formula & space group & case & theory & remark & result \\
\hline
tetragonal Zr$_3$Au & P4/mmm & - & r2SCAN+rVV10 & - & near-Fermi-level density of states (DOS, window half-width ≈ 0.2 eV) 0.733 states/eV per atom; mean Fermi velocity ⟨v$_F$⟩ 2.940 10⁵ m/s \\
TiO & P-62m & -1.5% biaxial strain in the (0001) plane & vdW-DF3-opt1 & doubtful: the average over energy may be far from the value at the Fermi level itself, and can even change the other way & near-Fermi-level density of states (DOS, window half-width ≈ 0.2 eV) 0.161 states/eV per atom \\
trigonal ZrTaSe$_2$Te$_2$ & P$\bar{3}$m1 & at 1.5 GPa & OFR2 & - & near-Fermi-level density of states (DOS, window half-width ≈ 0.2 eV) 0.477 states/eV per atom \\
tetragonal Hf$_2$Ge & I4/mcm & +1% uniaxial strain along [001] & PBEsol & doubtful & near-Fermi-level density of states (DOS, window half-width ≈ 0.2 eV) 0.407 states/eV per atom \\
tetragonal Nb$_3$Cu$_5$ & P4/mmm & - & r2SCAN & - & near-Fermi-level density of states (DOS, window half-width ≈ 0.2 eV) 0.747 states/eV per atom \\
Hf2ZrCo & Cmc21 & -2.4% uniaxial strain along [100], other dimensions held & r2SCAN+rVV10 & - & near-Fermi-level density of states (DOS, window half-width ≈ 0.2 eV) 1.094 states/eV per atom \\
trigonal V$_2$MoSe$_2$Te$_4$ & P3m1 & on the lattice of Nb2MoSe2Te4 & rev-vdW-DF2 & - & near-Fermi-level density of states (DOS, window half-width ≈ 0.2 eV) 0.367 states/eV per atom; spin polarisation in the vicinity of the Fermi level 4.95 %; maximum spin magnetic moment on a single atom 0.858 μB \\
FeB-type TiSi & Pnma & +3.6% shear strain between [001] and [100] & PBEsol & - & near-Fermi-level density of states (DOS, window half-width ≈ 0.2 eV) 0.305 states/eV per atom; strain energy 6.017 meV atom⁻¹; shear component of the stress tensor 3.663 GPa \\
tetragonal Pd$_5$Zn$_4$Al & P4/mmm & - & SCAN+rVV10 & - & near-Fermi-level density of states (DOS, window half-width ≈ 0.2 eV) 0.309 states/eV per atom \\
CuGaSb & I4mm & - & HSE06+D3(BJ) & - & near-Fermi-level density of states (DOS, window half-width ≈ 0.2 eV) 0.328 states/eV per atom; mean Fermi velocity ⟨v$_F$⟩ 10.47 10⁵ m/s \\
trigonal Rh$_2$Ga$_2$Ge & P$\bar{3}$m1 & - & LDA & doubtful: the average over energy may be far from the value at the Fermi level itself, and can even change the other way & near-Fermi-level density of states (DOS, window half-width ≈ 0.2 eV) 0.554 states/eV per atom \\
cubic WRh$_3$ & Pm$\bar{3}$m & - & r2SCAN+rVV10 & - & near-Fermi-level density of states (DOS, window half-width ≈ 0.2 eV) 0.676 states/eV per atom; mean Fermi velocity ⟨v$_F$⟩ 4.157 10⁵ m/s; energy relative to the P63/mmc phase 56.10 meV atom⁻¹ \\
CdZn4Se2Te3 & C2/m & at 1.5 GPa & LAK & - & near-Fermi-level density of states (DOS, window half-width ≈ 0.2 eV) 0.198 states/eV per atom \\
monoclinic Au$_2$CdPbS$_3$Te & Cm & on the lattice of Ag2CdPbS3Te & LDA & doubtful: a control may not isolate what it is meant to, or may not be quite as described & near-Fermi-level density of states (DOS, window half-width ≈ 0.2 eV) 0.393 states/eV per atom \\
CrB-type manganese monoboride & - & +0.8% biaxial strain in the (010) plane & r2SCAN & - & near-Fermi-level density of states (DOS, window half-width ≈ 0.2 eV) 0.294 states/eV per atom; mean Fermi velocity ⟨v$_F$⟩ 3.366 10⁵ m/s; spin polarisation in the vicinity of the Fermi level -1.09 %; maximum spin magnetic moment on a single atom 2.198 μB \\
tetragonal Hf$_3$B$_2$ & P4/mbm & on the lattice of Ta3B2 & PBEsol & - & near-Fermi-level density of states (DOS, window half-width ≈ 0.2 eV) 0.767 states/eV per atom; shear modulus (VRH average) 138.1 GPa; Hill Young's modulus E$_H$ 355.0 GPa; C$_{11}$ 458.1 GPa; C$_{12}$ 163.9 GPa; C$_{13}$ 208.0 GPa \\
rhombohedral Sc$_4$CuZnGa$_2$ & R$\bar{3}$m & - & vdW-DF3-opt1 & - & near-Fermi-level density of states (DOS, window half-width ≈ 0.2 eV) 0.798 states/eV per atom \\
trigonal V$_6$O & P$\bar{3}$1m & - & LDA & - & near-Fermi-level density of states (DOS, window half-width ≈ 0.2 eV) 1.430 states/eV per atom \\
monoclinic Ta$_4$Pd$_3$Au & Pm & +1% biaxial strain in the (100) plane & HSE06 & - & near-Fermi-level density of states (DOS, window half-width ≈ 0.2 eV) 0.472 states/eV per atom \\
rhombohedral Mn$_2$SSe$_2$ & R$\bar{3}$m & - & LDA & - & near-Fermi-level density of states (DOS, window half-width ≈ 0.2 eV) 0.627 states/eV per atom; spin polarisation in the vicinity of the Fermi level 1.16 %; maximum spin magnetic moment on a single atom 3.567 μB \\
cubic MgCa & Pm$\bar{3}$m & - & r2SCAN & - & near-Fermi-level density of states (DOS, window half-width ≈ 0.2 eV) 0.834 states/eV per atom; shear modulus (VRH average) 16.43 GPa; Hill Young's modulus E$_H$ 40.83 GPa; C$_{11}$ 36.06 GPa; C$_{12}$ 21.58 GPa; C$_{44}$ 28.18 GPa \\
SrCd2Pt & Cmcm & - & r2SCAN+SOC & - & near-Fermi-level density of states (DOS, window half-width ≈ 0.2 eV) 0.464 states/eV per atom \\
monoclinic Pd$_2$Au$_3$In$_2$ & C2/m & - & LDA & - & near-Fermi-level density of states (DOS, window half-width ≈ 0.2 eV) 0.290 states/eV per atom \\
cubic TiMoMn$_4$ & F$\bar{4}$3m & +1.6% biaxial strain in the (001) plane & vdW-DF-cx & doubtful: the average over energy may be far from the value at the Fermi level itself, and can even change the other way & near-Fermi-level density of states (DOS, window half-width ≈ 0.2 eV) 1.611 states/eV per atom \\